Formula  Symmetry  Functional  Remark  Formation energy referenced to the Cm phases of Sb4S3Te3 and Sb4Se3Te3 [meV atom⁻¹]
Sb4SeS2Te3  Cm, no. 8  GGA-PBEsol  doubtful: the cell and its end members may not have kept one structure  11.08